DFT results

Calculations on RbCaH3 (space group Pm-3m) (+2.4% biaxial strain in the (001) plane) with HSE03 yield a calculated smallest direct gap of 4.206 eV, an energy relative to the unstrained cell of 4.052 meV/atom and a mean in-plane stress, positive in tension of 1.300 GPa.